Computed values

PBEsol run on SnAlY6 (No. 123) finished: lowest optical phonon at the zone centre (negative if imaginary) = 66.09 cm⁻¹, resistivity from phonons at 300 K (in the basal plane) = 60.41 μΩ cm, resistivity from phonons at 300 K (along c) = 60.15 μΩ cm, electron-phonon coupling constant λ = 0.693, electrons' mean free path at 300 K = 2.587 nm
HISS run on InPt2Zn (No. 25), at the lattice parameters of MgPt2In (remark: without LO-TO splitting) finished: top optical phonon = 175 cm-1
AM05 run on ZnMg3STe3 (No. 160) (remark: doubtful: it includes the strain energy of another functional's geometry) finished: energy of formation = -0.78 eV/atom
r2SCAN run on TiVNb6 (P4/mmm) finished: density = 7.860 g/cm³, mean distance to the nearest neighbour = 2.808 Å, lattice constant a = 4.597 Å, lattice constant c = 6.561 Å, mean distance from the Nb site to its 8 nearest neighbours = 2.824 Å